DFT results

| Crystal | Space group | Functional | Maximum long-time d-shell magnetic moment in the paramagnetic phase [μB] | Instantaneous d-shell moment (maximum over sites) [μB] | Effective mass enhancement |
|---|---|---|---|---|---|
| TiTaMnNi | F-43m | PBEsol+DMFT | 0.149 | 1.815 | 1.245 |